First-principles data

Task: estimate the GGA-PBEsol result for Hf₀.₅Zr₀.₅O₂:Sc (6.25 cat%) in the monoclinic P21/c phase with compensating V_O on 1.56% of sites (epitaxially strained to the (001) plane of the polar phase at +2% biaxial strain, in its own lowest-energy orientation, single Hf₁₅Zr₁₅Sc₂O₆₃ SQS) (remark: not checked against measurements).
Answer: smallest pseudocubic lattice constant 5.131 Å, intermediate pseudocubic lattice parameter 5.135 Å and longest cell edge in the pseudocubic setting 5.338 Å

Task: estimate the ωB97M-V//r2SCAN+rVV10 result for the reaction C4H9S* + H2 → BuSH + H* at a full inhibitor layer of butanethiol (bound by BuSH + OH* → C4H9S* + H2O; 3.0 per nm²) on hydroxylated (1̄11) surface of monoclinic ZrO₂, with 4.5 bridging OH groups per nm² (1.33 nm² surface unit cell) (remark: r2SCAN+rVV10 missed its lab check on layers' densities and losses; a higher saddle may lie on the way; the reference surface relaxed to a lower form; the surface rearranged as it relaxed).
Answer: surface reaction barrier starting from the adsorbed state 0.82 eV and ΔE‡ relative to the separated reactants 0.70 eV